First-principles data

| formula | symmetry | case | method | result |
|---|---|---|---|---|
| TiSnS2Se2 | Pm | sheet, 4 layers | PBE+D3(BJ) | mean NN distance 2.505 angstrom; geometric thickness (center to center of the outermost atoms) 20.76 angstrom; average spacing between adjacent layers 5.913 angstrom |
| Ag₂InGaSe₄ | #82 | (100)-oriented surface, 9.0-Å-thick slab | r²SCAN | mean NN distance 2.447 angstrom; height difference between the highest and lowest nuclei in the film 9.497 angstrom; shortest nearest-neighbor distance 2.277 angstrom |
| IrCoGeSi | #4 | (001)-oriented surface, 9.4-Å-thick slab | PBEsol | mean NN distance 2.341 angstrom; height difference between the highest and lowest nuclei in the film 8.806 angstrom; shortest nearest-neighbor distance 2.239 angstrom |
| TaN | - | (112̄0)-cut slab, roughly 10 Å in thickness, outermost Ta sites occupied by Nb | PBE | mean NN distance 2.175 angstrom; geometric thickness (center to center of the outermost atoms) 8.688 angstrom; distance from a substituted site to the nearest host atom in the film 2.073 angstrom |
| ordered Mg₀.₅Cd₀.₅S | #156 | (112̄0)-oriented surface, 12.2-Å-thick slab | r²SCAN | mean NN distance 2.438 angstrom; height difference between the highest and lowest nuclei in the film 10.70 angstrom; shortest nearest-neighbor distance 2.369 angstrom |
| Cd₃Se₂Te | #186 | (101̄0)-oriented surface, 3.8-Å-thick slab | r²SCAN | mean NN distance 2.618 angstrom; height difference between the highest and lowest nuclei in the film 2.373 angstrom; shortest nearest-neighbor distance 2.580 angstrom |
| BeSnAs₂ | #160 | (112̄0)-oriented surface, 6.0-Å-thick slab | PBE | mean NN distance 2.363 angstrom; height difference between the highest and lowest nuclei in the film 4.615 angstrom; shortest nearest-neighbor distance 2.225 angstrom |
| rock-salt PbS | - | (110)-oriented surface, 14.6-Å-thick slab | PBEsol | mean NN distance 2.843 angstrom; height difference between the highest and lowest nuclei in the film 12.34 angstrom; shortest nearest-neighbor distance 2.779 angstrom |